First-principles data

A Zn atom (with a share of the trapped electrons; neighbours O at 1.89, 1.98 and 2.00 Å; nearest metal In at 2.68 Å; 2.27 Å from the defect) at an O vacancy holding one H (charge -1; as H on metal; the missing O was bonded to 1 In, 1 Ga and 2 Zn; nearest metals Ga at 2.0 Å, In at 2.1 Å, Zn at 2.3 Å, Zn at 2.4 Å and In at 3.6 Å) in a-InGaZnO$_4$ was studied in DFT-r2SCAN (remark: such values missed their lab check; a learned potential made the glass; it may ionize in a larger cell; metals trap two of the electrons, and in HSE06 such forms are almost never as stable as charge +1), where its ⁶⁷Zn C_Q equals -24.9 MHz and its electric-field-gradient (EFG) asymmetry η equals 0.40.